P-3m1 HfS2(0001) on Fm-3m SrF2(111) was studied in r2SCAN+rVV10 with HSE06 band edges, where its barrier height for holes going from HfS$_2$ to SrF$_2$ equals 2.82 eV and its barrier height for electrons going from SrF$_2$ to HfS$_2$ equals -4.40 eV.